Calculated properties

* MgPt3 [Pm-3m], (111) face, film thickness 6.8 Å: r2SCAN+SOC surface energy per unit area 1.67 J m⁻²
* VCo5Cu2 [I4/mmm]: BEEF-vdW (remark: doubtful) net spin moment 0.66 μ_B/atom
* Ga2S3 [I41md]: hybrid DFT (HSE06) lattice parameter along the a axis 6.797 Å, c 10.73 Å
* AgHg2AlS4 [I-42m], (100) face, film thickness 14.4 Å: hybrid DFT (HSE06) mean nearest-neighbour distance 2.338 Å, z_max − z_min of the slab's atomic positions 14.72 Å, min. internuclear distance 2.220 Å
* BaPbCu4O4 [I-4m2]: DFT (r2SCAN) (remark: doubtful) harmonic mean of the directional hole effective masses 2.531 mₑ
* Ni7GaP2 [I4/mmm], (100) surface, 5.4 Å film: hybrid DFT (HSE06) (remark: doubtful: it includes the strain energy of another functional's geometry) surface energy per unit area 1.69 J m⁻²
* NbMoW12Al2 [C2/m]: PET-MAD-S 1.6 (machine-learned potential) VRH shear modulus G 105.7 GPa, isotropic Young's modulus in the Voigt–Reuss–Hill (VRH) scheme 273.7 GPa, highest Gamma-point phonon wavenumber of the calculated cell 296.2 cm-1, alloy formation enthalpy from the R-3m parent compounds MoW6Al and NbW6Al 0.307 meV per atom, Poisson's ratio νH in the Hill approximation 0.295, polycrystalline longitudinal sound velocity 4.765 km s⁻¹
* Y2MnSe4 [I41/amd]: hybrid DFT (HSE06) calculated widest gap in the density of states around EF 1.653 eV, calculated energy separation between the highest filled and lowest empty states 1.653 eV, maximum local spin moment 4.518 μ_B